First-principles data

Task: estimate the PBEsol result for LuNi$_5$ (P6/mmm, no. 191) (+3% strain applied along the [0001] axis).
Answer: mean ε$_{trans}$ -0.716 %

Task: estimate the r2SCAN result for stannite Cu2HgSnTe4 (-1.2% uniaxial deformation along [001]).
Answer: mean ε$_{trans}$ 0.459 %

Task: estimate the r2SCAN result for β-BBO (+1% strain applied along the [0001] axis).
Answer: mean ε$_{trans}$ -0.136 %

Q: What does HSE06 give for rutile tin dioxide (P4$_2$/mnm, no. 136) (+1.6% strain applied along the [110] axis)?
A: The mean ε$_{trans}$ is -0.197 %.

Q: What does r2SCAN give for Ni3Sn-type Ti$_3$In (-0.5% strain applied along the [1$\bar{1}$00] axis)?
A: The mean ε$_{trans}$ is 0.159 %.

Q: What does r2SCAN give for Ti$_5$Al$_{11}$ (P4mm, no. 99) (+2.4% strain applied along the [110] axis)?
A: The mean ε$_{trans}$ is -0.443 %.

Q: What does HSE06 give for InAl6P7 (R3m) (-1% uniaxial strain along [11-20])?
A: The mean ε$_{trans}$ is 0.251 %.

Task: estimate the r2SCAN result for Zr$_2$Ni$_4$GaSb (P$\bar{3}$m1, no. 164) (-2% strain applied along the [1$\bar{1}$00] axis).
Answer: mean ε$_{trans}$ 0.679 %

Task: estimate the HSE06+D3 result for Sn3Zr2SSe9 (P3m1) (+1.5% uniaxial strain along [11-20]).
Answer: mean ε$_{trans}$ -0.342 %

Task: estimate the r2SCAN result for In$_3$As$_2$Sb (P$\bar{3}$m1, no. 164) (+2.4% strain applied along the [0001] axis).
Answer: mean ε$_{trans}$ -0.691 %

Task: estimate the r2SCAN result for BaLa$_2$MgS$_5$ (I4/mcm, no. 140) (-2% strain applied along the [110] axis).
Answer: mean ε$_{trans}$ 0.504 %

Q: What does HSE06 give for Pb$_3$Cd$_2$S$_3$Te$_2$ (R3m, no. 160) (+3% strain applied along the [1$\bar{1}$00] axis)?
A: The mean ε$_{trans}$ is -0.119 %.

Task: estimate the r2SCAN result for Ti$_5$RuFe$_4$ (P4/mmm, no. 123) (+2.4% strain applied along the [110] axis).
Answer: mean ε$_{trans}$ -0.655 %

Task: estimate the r2SCAN result for ordered Cd$_{0.6}$Hg$_{0.4}$S$_{0.2}$Se$_{0.8}$ (R3m, no. 160) (+2% strain applied along the [0001] axis).
Answer: mean ε$_{trans}$ -0.623 %

Q: What does PBEsol give for CoPt$_2$Ni$_5$ (I4/mmm, no. 139) (+0.75% strain applied along the [001] axis)?
A: The mean ε$_{trans}$ is -0.276 %.

Q: What does r2SCAN give for AlB2-type hafnium diboride (+2% strain applied along the [1$\bar{1}$00] axis)?
A: The mean ε$_{trans}$ is -0.301 %.

Q: What does HSE06 give for ordered Cd$_{0.5}$Zn$_{0.5}$Te (P$\bar{4}$m2, no. 115) (+2% strain applied along the [110] axis)?
A: The mean ε$_{trans}$ is -0.730 %.

Q: What does r2SCAN give for MgTaCo$_4$Ga$_2$ (P4/mmm, no. 123) (+0.75% strain applied along the [110] axis)?
A: The mean ε$_{trans}$ is -0.264 %.

Q: What does PBEsol give for Hf$_5$Mn$_4$Cu (P4/mmm, no. 123) (+1.2% strain applied along the [110] axis)?
A: The mean ε$_{trans}$ is -0.430 %.

Q: What does r2SCAN give for La$_2$FeCoO$_6$ (R$\bar{3}$, no. 148) (-0.75% strain applied along the [0001] axis)?
A: The mean ε$_{trans}$ is 0.204 %.

Q: What does r2SCAN give for HgMg$_2$S$_2$Te (P3m1, no. 156) (-0.5% strain applied along the [0001] axis)?
A: The mean ε$_{trans}$ is 0.148 %.

Q: What does r2SCAN give for AlB2-type zirconium diboride (P6/mmm, no. 191) (-3% strain applied along the [1$\bar{1}$00] axis)?
A: The mean ε$_{trans}$ is 0.464 %.

Task: estimate the r2SCAN result for Hf$_2$Ge (I4/mcm, no. 140) (+1% strain applied along the [001] axis).
Answer: mean ε$_{trans}$ -0.208 %

Q: What does r2SCAN give for RhAu$_8$ (I4/mmm, no. 139) (+1.5% strain applied along the [001] axis)?
A: The mean ε$_{trans}$ is -0.660 %.